DFT results

When an N atom (in H3N2; bonded to H and N, and to Sn of the surface; accepting 2 H bonds from O) of the adsorbed product of the step OH* + N2H4 → NHNH2* + H2O on hydroxylated rutile SnO2(110), with 4.7 terminal OH and 4.7 bridging OH per nm² (coverage 0.78 per nm²) is calculated with HSE06 ΔSCF on r2SCAN+rVV10 geometries (remark: not checked against measurements; the product may have lower forms), the N 1s core-electron binding energy shift (ΔCEBE) relative to N bound to 2 H and N in an isolated N₂H₄ molecule is -1.82 eV.
When N on O's site next to Sr on La's site in rhombohedral LaAlO3 in R-3c (charge +2, atom: N with 2 O at 1.46 to 1.52 Å, 1 Al at 1.83 Å, 1 La at 2.40 Å and 1 Sr at 2.64 Å, part of the defect) is calculated with HSE06 ΔSCF on r2SCAN geometries (remark: such values missed their lab check), the N 1s BE shift referenced to the nitrogen-on-oxygen defect with charge -1 is 6.73 eV.
We ran PBEsol ΔSCF on r2SCAN+rVV10 geometries on an N atom (in C2H6N; bonded to 2 C, and to Al of the surface) of reacted HfCp(NMe2)3 (split into C9H17HfN2 (on Al and N) and C2H6N (on Al)) on clean (101̄0)-oriented AlN surface (areal coverage of 0.59 per square nanometer) (remark: not checked against measurements; other products may be lower) and found that its N 1s binding-energy shift relative to gas-phase HfCp(NMe2)3 (N bonded to 2 C and Hf), averaged over 3 atoms of this kind is -0.63 eV.
We ran PBEsol ΔSCF on r2SCAN geometries on an N atom (bonded to 5 Ti at 2.04 to 2.22 Å; 3.7 Å from the defect's centre; in the electrode's outer plane) at La on Si's site (2.9 Å into the amorphous SiO2 from the electrode's outer plane) in a stack of amorphous SiO2 between TiN(001) electrodes with 1.7 more O per nm² (remark: atoms' shifts narrowly missed their lab check; one small model of the interface; atoms move off their sites) and found that its N 1s core-level shift relative to the same atom in the defect-free structure is -0.61 eV, its N 1s initial-state shift referenced to the same atom without the defect is -0.19 eV and its final-state component of the N 1s CLS vs. the same atom in the defect-free cell is -0.42 eV.
When an N atom (in C6H18N3Sn; bonded to 2 C and Sn; one of 3 alike) of the adsorbed product of the step Si-H* + Sn(NMe2)4 → Si-Sn(NMe2)3* + HNMe2 on Si0.5Ge0.5(100)-(2×1), with one H on each dimer atom (coverage 0.82 per nm²) is calculated with r2SCAN ΔSCF on r2SCAN+rVV10 geometries (remark: not checked against measurements; one random arrangement of the alloy; the product may have lower forms), the ΔEB(N 1s) vs. gas-phase Sn[N(CH3)2]4 (N bonded to 2 C and Sn) is -1.36 eV, the initial-state term of the nitrogen 1s core-level shift (CLS), taking nitrogen bonded to 2 C and Sn in an isolated Sn[N(CH₃)₂]₄ molecule as zero is 0.06 eV and the relaxation contribution to the N 1s BE shift relative to N bonded to 2 C and Sn in the free Sn(NMe2)4 molecule is -1.42 eV.
When substitutional potassium on the gallium site in alpha-GaN (charge -2, atom: N with 3 Ga at 1.85 to 1.86 Å and 1 K at 2.41 Å, 2.4 Å from the defect) is calculated with PBEsol ΔSCF on r2SCAN geometries (remark: such values missed their lab check), the N 1s core-level shift (CLS) referenced to the ideal bulk crystal is -2.01 eV.
We ran r2SCAN ΔSCF on r2SCAN+rVV10 geometries on an N atom (in C4H12N2Si; bonded to 2 C and Si; accepting an H bond from N; one of 2 alike) of the adsorbed product of the step N-SiH(NMe2)2* + H → N-Si(NMe2)2* + H2 (earlier: SiH(NMe2)3 binds at N-H and loses NMe2 as HNMe2) on β-Si3N4(0001) with 6.0 NH2 and 6.0 NH per nm² (coverage 0.67 per nm²) (remark: not checked against measurements; the product may have lower forms) and found that its ΔBE(N 1s) vs. N bonded to 2 C and Si in SiH(NMe2)3(g) is -1.06 eV, its initial-state N 1s binding-energy shift vs. N bound to 2 C and Si in gas-phase tris(dimethylamino)silane (TDMAS) is -0.03 eV and its ΔEFS(N 1s) relative to N bonded to 2 C and Si in gaseous SiH(NMe2)3 is -1.03 eV.
When an N atom (in C4H10NSi; bonded to 2 C and Si) of reacted SiMe2(NMe2)2 (split into C4H10NSi (on Ti), 2 × H (on Ti) and C2H6N (on Ti)) on bare Ti(0001) slab (areal coverage of 0.84 per square nanometer) is calculated with r2SCAN ΔSCF on r2SCAN+rVV10 geometries (remark: not checked against measurements; other products may be lower; the hole is probably overscreened in this small cell), the work-function-corrected N 1s BE shift (adsorbate-free surface Φ added) relative to N bonded to 2 C and Si in gas-phase Me2Si(NMe2)2 is -0.22 eV and the final-state (screening) part of the N 1s shift (relative to N bonded to 2 C and Si in gaseous SiMe2(NMe2)2, after adding the adsorbate-free surface's work function) is -2.02 eV.
We ran HSE06 ΔSCF on an N atom (bonded to 3 Si at 1.69 to 1.80 Å; 2.8 Å from the defect's centre; 1.5 Å into the amorphous Si3N4 from the interface) at an N dangling bond (backed by two Si) with Se in place of the N (charge 0; 4.2 Å into the amorphous Si3N4 from the interface) in a stack of SiO₂/Si₃N₄ interface (remark: atoms' shifts narrowly missed their lab check; one small model of the interface) and found that its ΔEB(N 1s) referenced to the average line position inside the a-Si₃N₄ layer without the defect is -0.09 eV.
We ran r2SCAN ΔSCF on r2SCAN+rVV10 geometries on an N atom (in a molecule with no bond to the surface; bonded to 2 N) of intact adsorbed benzotriazole on 1 ML H(fcc)/Ru(0001) (areal coverage of 0.99 per square nanometer) (remark: not checked against measurements; a charge-transfer final state, so the main line may lie higher) and found that its core-level N 1s binding-energy shift (relative to N bonded to 2 N in gaseous benzotriazole, after adding the adsorbate-free surface's work function) is -1.53 eV and its final-state (screening) part of the N 1s shift (relative to N bonded to 2 N in gaseous benzotriazole, after adding the adsorbate-free surface's work function) is -1.96 eV.
When an N atom (bonded to H and 2 C, and to Hf of the surface) of intact adsorbed HNMe2 on fluorinated monoclinic HfO2(-111), with 18.3 F per nm² (coverage 0.76 per nm²) is calculated with HSE06 ΔSCF on r2SCAN+rVV10 geometries (remark: not checked against measurements; the surface is metastable, as it has a lower form; a bond of the surface opens), the N 1s core-level binding energy shift relative to N bonded to H and 2 C in HNMe2 vapor is 1.37 eV.
When an N atom (bonded to 2 C and Ti; N-C 1.45 to 1.46 Å, N-Ti 1.91 Å) of intact adsorbed Ti(NMe2)4 on bare Cu(111) slab (areal coverage of 0.67 per square nanometer) is calculated with RPBE ΔSCF on r2SCAN+rVV10 geometries (remark: not checked against measurements), the N 1s BE shift vs. N bonded to 2 C and Ti in Ti(NMe2)4(g) (adsorbate-free surface WF added) is 0.02 eV.
When an N atom (in C5H16NSi2; bonded to H and 2 Si, and to Co of the surface) of reacted SiMe3(NHSiMe3) (split into C5H16NSi2 (on Co) and CH3 (on Co)) on bare Co(0001) slab (areal coverage of 0.68 per square nanometer) is calculated with r2SCAN ΔSCF on r2SCAN+rVV10 geometries (remark: not checked against measurements; other products may be lower), the core-level N 1s binding-energy shift (relative to N bonded to H and 2 Si in gaseous SiMe3(NHSiMe3), after adding the adsorbate-free surface's work function) is -0.34 eV, the initial-state part of the N 1s shift (relative to N bonded to H and 2 Si in gaseous SiMe3(NHSiMe3), after adding the adsorbate-free surface's work function) is 2.26 eV and the final-state (screening) part of the N 1s shift (relative to N bonded to H and 2 Si in gaseous SiMe3(NHSiMe3), after adding the adsorbate-free surface's work function) is -2.60 eV.
When an N atom (in C6H18N3Ti; bonded to 2 C and Ti; one of 3 alike) of reacted Ti(NMe2)4 (split into C6H18FN3Ti (with F from the slab, with no bond to the surface) and C2H6N (on Si)) on F-terminated Si(100)-(2×1) (one F per dimer atom) (areal coverage of 0.85 per square nanometer) is calculated with HSE06 ΔSCF on r2SCAN+rVV10 geometries (remark: not checked against measurements; other products may be lower), the N 1s binding energy shift relative to N bonded to 2 C and Ti in gas-phase TDMAT is 0.86 eV.
We ran PBEsol ΔSCF on r2SCAN+rVV10 geometries on an N atom (bonded to H and 2 C, and to Ta of the surface) of intact adsorbed HNMe2 on structurally distorted (100)-oriented cubic TaN with a bare surface (areal coverage of 0.65 per square nanometer) (remark: not checked against measurements; the thin slab distorts; the surface is metastable, as it has a lower form; the slab is probably too thin, so it may be 0.4 eV off) and found that its core-level N 1s binding-energy shift (relative to N bonded to H and 2 C in gaseous HNMe2, after adding the adsorbate-free surface's work function) is -0.36 eV.
When an N atom (bonded to 3 H, and to Ge of the surface) of intact adsorbed NH3 on clean Ge(100)-p(2×2) surface with asymmetric dimers (areal coverage of 0.78 per square nanometer) is calculated with PBEsol ΔSCF on r2SCAN+rVV10 geometries (remark: not checked against measurements), the N 1s BE shift from N with 3 bonded H neighbors in NH₃ vapor is 0.48 eV.